DFT results

Within rev-vdW-DF2, the dissociation step *Rh(C2H4)F5 → *RhF5 + *C2H4 on the (111) facet of Rh (remark: this method missed its lab check) is found to have an activation barrier from the adsorbed reactant of 1.46 eV. Ti in an interstitial position (Ti_{i}) in molybdenite (MoS2) in P63/mmc, No. 194 was studied in HSE06 (remark: this charge state isn't settled), where its distance from the Ti atom to its nearest neighbour, S (charge +3) equals 2.44 Å, its distance from the Ti atom to its nearest neighbour, S (charge +2) equals 2.48 Å, its distance from the Ti atom to its nearest neighbour, S (charge 0) equals 2.46 Å and its distance from the Ti atom to its nearest neighbour, S (charge -2) equals 2.46 Å. A Ga atom (bonded to 5 O; to 4 O without the defect; 3.89 Å from the defect) at an O vacancy holding one H (charge -1; as H on metal; the missing O was bonded to 2 In and 1 Ga; nearest metals Ga at 1.8 Å, In at 2.2 Å, In at 2.2 Å, Ga at 3.4 Å and In at 3.5 Å) in a-In–Ga–Zn–O with cation ratio In:Ga:Zn = 2:3:1 was studied in r²SCAN (remark: such values missed their lab check; a learned potential made the glass; it may ionize in a larger cell; metals trap two of the electrons, and in HSE06 such forms are almost never as stable as charge +1; includes a lasting rearrangement of the glass), where its quadrupole coupling C_Q of ⁷¹Ga equals -11.9 MHz and its field-gradient asymmetry η equals 0.83. the aqueous equilibrium [Ru(H2O)6]³⁺ + C10H8N2 ⇌ [Ru(C10H8N2)(H2O)4]³⁺ + 2 H2O (ligand, in any protonation state: 2,2′-bipyridine) was studied in r2SCAN-D4/SMD//B3LYP-D4 with no outer waters (remark: the same calculation in ωB97M-V/SMD missed its lab check; the method's mean absolute error on like measurements is 8.8 log units), where its log10 of the binding constant at 25 °C equals 29.7. Within PBEsol (partly with r2SCAN force constants) + T-matrix and Boltzmann transport, Zr on the Ga site (Zr_{Ga}) in α-Ga2O3 in R-3c, No. 167 (charge state +1, free-carrier scattering neglected, directionally averaged) (remark: the same calculation in r2SCAN missed its lab check on dopants that give free carriers; the defect's scattering is probably a little low) is found to have a lattice thermal conductivity at 300 K (1e17 defects/cm³) of 15.2 W/(m K), a lattice thermal conductivity at 300 K (1e18 defects/cm³) of 15.2 W/(m K), a lattice thermal conductivity at 300 K (1e19 defects/cm³) of 15.1 W/(m K), a lattice thermal conductivity at 300 K (1e20 defects/cm³) of 14.1 W/(m K) and a lattice thermal conductivity at 300 K (1e21 defects/cm³) of 10.1 W/(m K). One Xe atom in low-k organosilicate glass (SiCOH) with a 1:1 CH3:Si ratio (Si22C22O33H66 supercell) (lowest-energy interstitial site of one cell, centre 1.34 Å from the nearest pristine host atom, shortest contact with the host Xe···H 3.19 Å, static configuration) was studied in r2SCAN+rVV10 (remark: the glass is a bond-switching model), where its harmonic wavenumber of the guest with the glass held still (highest mode) equals 60 cm-1, its harmonic wavenumber of the guest with the glass held still (2nd highest mode) equals 50 cm-1 and its harmonic wavenumber of the guest with the glass held still (3rd highest mode) equals 40 cm-1. gaseous HfF4(NH3) (name: amminetetrafluorohafnium) was studied in binary-encounter-Bethe (BEB) theory on Hartree-Fock orbitals with an ωB97M-V threshold (remark: not checked against measurements; Hartree-Fock's electronic state may differ from DFT's), where its electron-impact ionization rate coefficient (Maxwellian electrons, kT = 2 eV) equals 2.3e-17 m³/s, its electron-impact ionization rate coefficient (Maxwellian electrons, kT = 3 eV) equals 3.8e-16 m³/s, its electron-impact ionization rate coefficient (Maxwellian electrons, kT = 5 eV) equals 4.5e-15 m³/s and its electron-impact ionization rate coefficient (Maxwellian electrons, kT = 10 eV) equals 3.8e-14 m³/s. chlorine on the Ru sublattice at the Σ3 (111)[1-10] symmetric tilt grain boundary in RuAl with the CsCl structure (boundary loaded with 3.24 solute atoms per nm²) was studied in r2SCAN + Landauer transport (remark: this method missed its lab check on pure metals' clean boundaries; the solute changed the boundary's structure; the functionals differ widely on the added resistance; may not be converged), where its specific resistance added to the clean boundary's equals 0.13 fΩ m², its specific resistance equals 1.63 fΩ m², its mean electron reflection probability equals 69.3 % and its Landauer conductance per area equals 0.4254 ×10¹⁵ S/m². Cl_S in free-standing monolayer 1T-SnS2 was studied in HSE06 (remark: depends on the cell's size; not checked against measurements), where its formation energy when neutral (from Cl2 gas and α-S) equals 0.08 eV. Au adatom on free-standing graphene with a hexavacancy (one six-membered ring missing) whose 6 rim atoms are replaced by N was studied in RPBE on r2SCAN+rVV10 geometries (remark: the same calculation in r2SCAN+rVV10 missed its lab check), where its binding energy (at its deepest site, against the free atom, positive if bound) equals 1.52 eV and its energy relative to an adatom on the pristine sheet (at its deepest site) equals -1.73 eV. Within LAK, β1-Cu3Al in Fm-3m, No. 225 (remark: not checked against measurements; the lattice has imaginary phonons at 295 K in one or more functionals) is found to have a product ρλ of resistivity and mean free path (constant mean free path) of 7.19 ×10⁻¹⁶ Ω m². Within scalar-relativistic r2SCAN, a neutral Li atom interacting with a neutral Si atom in vacuum (unrestricted formalism, lowest electronic state obtained) is found to have an expectation value of S² (2 Å apart) of 3.75. Within PBEsol on HSE06 geometries, Ru on the Zn site (Ru_{Zn}) in ZnO (charge +3, spin 1/2, about Cs symmetry, nucleus: Zn with 3 O at 1.89 to 1.96 Å, 3.12 Å from the atom with the most spin) (remark: the isotropic part lacks core polarization) is found to have an isotropic ⁶⁷Zn hyperfine coupling a of 9.78 MHz and an axial ⁶⁷Zn hyperfine coupling b (A∥ = a + 2b) of 0.75 MHz. Within LAK ΔSCF on r2SCAN geometries, an O atom (neighbours Zn at 1.90 Å (which has 4 O), Zn at 1.92 Å (4 O), Zn at 1.97 Å (4 O), Zn at 2.05 Å (4 O)) in a-In–Ga–Zn–O with cation ratio In:Ga:Zn = 1:1:2 (quenched structure 5, no defects) (remark: not checked against measurements; a learned potential made the glass) is found to have a core-level O 1s binding-energy shift (relative to its element's mean in the defect-free film) of -0.06 eV. the dissociation step *CH2CO → *CH2 + *CO on the (111) facet of Mo was studied in harmonic transition-state theory on optB88-vdW//rev-vdW-DF2 (remark: the same calculation in rev-vdW-DF2 missed its lab check on barriers), where its log10 of the forward rate constant in s⁻¹ (200 °C) equals 6.6, its log10 of the forward rate constant in s⁻¹ (300 °C) equals 7.7, its log10 of the forward rate constant in s⁻¹ (400 °C) equals 8.5, its log10 of the backward rate constant in s⁻¹ (300 °C, per site at unit coverages) equals 7.3 and its log10 of the reaction probability per collision from the gas (300 °C) equals 0.0. Within r2SCAN with HSE06 band edges, interstitial Na in ZrO2 in Pca21 (with the pure elements as reservoirs) (remark: a lower state may be missing; not checked against measurements) is found to have a formation energy with Fermi level in mid gap of 1.78 eV and a most stable charge with Fermi level in mid gap of 1 e. A surface N atom (bonded to 3 H and Al; donating 2 H bonds to N, donating an H bond to O; 0.1 Å below the adsorbate-free surface's top heavy atom) beside reacted acetic acid (split into C2H3O2 (with no bond to the surface) and H (on N)) on AlN(0001) with 0.75 ML NH2 and 0.25 ML NH3 together capping every top Al atom (adsorbate coverage of 1.00 per nm²) was studied in r2SCAN on r2SCAN+rVV10 geometries (remark: the slab has an unscreened polarization field; other products may be lower), where its Bader charge of N (ground state) equals -1.54 e and its Bader charge of N (with the core hole, counting its charge) equals -1.43 e. An O atom (bonded to 4 In at 2.06 to 2.44 Å) in amorphous In-Ga-Zn oxide (In:Ga:Zn = 5:1:6) (defect-free, quenched sample 2) was studied in HSE06 on r2SCAN geometries (remark: such values missed their lab check; a learned potential made the glass), where its quadrupole coupling C_Q of ¹⁷O equals -1.37 MHz. Within optB88-vdW//rev-vdW-DF2, the dissociation step *CF2C(O)CC(CF3)O → *CF3C(O)CCO + *CF2 on the (211) facet of Ir (remark: the same calculation in rev-vdW-DF2 missed its lab check) is found to have an activation barrier from the adsorbed reactant of 0.65 eV. Within r2SCAN+rVV10, the etch step (*Si)2(*SiH)GeF + HF(g) → (*Si)(*SiH)GeF2 + *SiH (HF breaking the Ge-Si back bond; Ge in place of the reacting Si atom) on Si(100)-(2×1), with one H on each dimer atom (1.18 nm² cell) is found to have a Ge-F distance at the transition state (a bond that the reaction forms) of 2.02 Å, a Si-H distance at the transition state (a bond that the reaction forms) of 1.84 Å, a F-H distance at the transition state (a bond that the reaction breaks) of 1.13 Å, a Ge-Si distance at the transition state (a bond that the reaction breaks) of 2.91 Å and a lower bound on the transition state's imaginary frequency of 724 cm-1. interstitial H in amorphous In-Ga oxide (In:Ga = 1:1) (mean over sites) was studied in r2SCAN + transition-state theory (remark: a learned potential made the glass; not checked against measurements), where its log10 of the lowest-barrier hop's rate per second (charge +1, the proton moves to another O, at 100 °C) equals 4.8, its log10 of the lowest-barrier hop's rate per second (charge +1, the proton moves to another O, at 250 °C) equals 7.1 and its log10 of the lowest-barrier hop's rate per second (charge +1, the proton moves to another O, at 400 °C) equals 8.2. the reaction TiCp2* → Ti(Cp)* + (Cp)* on Al-terminated Al3Ti(110) was studied in rev-vdW-DF2 (remark: this method puts whole depositions too far uphill; a bond is so stretched that an adsorbate may be little more than its pieces), where its reaction energy (each species adsorbed separately) equals -0.44 eV. Within r2SCAN+rVV10//rev-vdW-DF2, cyclo[CCH(O)CHCHCHCH]* → cyclo[CCCH(O)CHCHCH]* + H* on Ru(10-11) (remark: the same calculation in rev-vdW-DF2 missed its lab check) is found to have an activation barrier from the adsorbed reactant of 0.50 eV. gaseous AlCl2(dmp) (name: dichloro(3-dimethylaminopropyl)aluminium) was studied in ωB97X-D3(BJ), where its Al-Cl distance (center to ligand) equals 2.135 Å, its Al-C distance (center to ligand) equals 1.961 Å, its Al-N distance equals 2.020 Å, its smallest C-Al-Cl angle equals 115 degrees, its largest C-Al-Cl angle equals 123 degrees and its C-Al-N angle equals 92 degrees. Within rev-vdW-DF2, solid Ba(C9H23N3)(C2H12B2N)2 (C9H23N3 has SMILES CN(C)CCN(C)CCN(C)C, C2H12B2N has SMILES [BH3-][N+]([BH3-])(C)C) (molecular crystal, space group P21/c, Z = 4 in the primitive cell) is found to have a mean Ba-N bond length of 2.921 Å, a mean Ba-B bond length of 3.178 Å, a shortest intermolecular B-H contact of 2.76 Å, a shortest intermolecular H-H contact of 2.13 Å and a shortest intermolecular C-B contact of 3.61 Å. the gas-phase reaction AsHMe2 → AsMe2 + H was studied in ωB97M-V//PBE0-D3(BJ), where its bond dissociation enthalpy at 298 K equals 299.7 kJ/mol, its Gibbs energy of reaction at 298 K and 1 bar equals 266 kJ/mol, its Gibbs energy of reaction at 500 K and 1 bar equals 242 kJ/mol and its Gibbs energy of reaction at 700 K and 1 bar equals 218 kJ/mol. Vacancy-mediated migration of Ru in MoP in P-6m2, No. 187 (P-site substitutional–vacancy pair, vacancy also on the P site) was studied in optB86b-vdW on r2SCAN geometries (remark: the same calculation in r2SCAN missed its lab check; an upper bound; a lower path may be missing), where its activation energy of diffusion at a fixed vacancy concentration equals 1.11 eV. Within ωB97M-V with measured sublimation enthalpies and rev-vdW-DF2's formation energy of the solid, the reaction 2 Ni(PF3)4(g) + SiHCl3(g) + H2(g) → Ni2Si(s) + 8 PF3(g) + 3 HCl(g) (remark: this method missed its lab check) is found to have a reaction enthalpy at 298 K of 2.68 eV. Within ωB97X-D3(BJ), gaseous SbCl4⁺ (singlet, cation of: antimony tetrachloride) is found to have a Hirshfeld charge on the Sb atom of 0.72 e and a Hirshfeld charge on each Cl atom of 0.07 e. gas-phase ligand exchange between In(CH3)3 and Si2H6 to form InH(CH3)2 and CH3SiH2SiH3 was studied in transition-state theory with Eckart tunneling on ωB97M-V//ωB97X-D3(BJ) (remark: not checked against measurements), where its log10 of the rate constant in cm³ molecule⁻¹ s⁻¹ (100 °C, high-pressure limit) equals -32.2, its log10 of the rate constant in cm³ molecule⁻¹ s⁻¹ (200 °C, high-pressure limit) equals -28.6, its log10 of the rate constant in cm³ molecule⁻¹ s⁻¹ (300 °C, high-pressure limit) equals -26.2 and its log10 of the rate constant in cm³ molecule⁻¹ s⁻¹ (400 °C, high-pressure limit) equals -24.5. H2 adsorbed on amorphous Ta2O5 at 4.7 OH per nm² with surface O-MoO2Cl* formed via O-H* + MoO2Cl2 → O-MoO2Cl* + HCl (1.27 nm² surface unit cell) was studied in rev-vdW-DF2//r2SCAN+rVV10 (remark: not checked against measurements; one patch of a glass that a learned potential made; the precursor's own reaction is doubtful; the reference surface relaxed to a lower form; the slab has a lower form), where its molecular adsorption energy (negative if bound) equals -0.08 eV. The reaction Ga* + F* + Sn(acac)2(g) → Ga(acac)* + SnF(acac)(g) at a top Ga atom (originally bonded to 3 N and 3 F) on GaN(0001), with three F for every four top Ga atoms (surface unit cell of 1.40 nm²) was studied in RPBE//r2SCAN+rVV10 (remark: not checked against measurements; the polar slab has an unscreened field), where its reaction energy of the ligand's uptake equals -1.13 eV.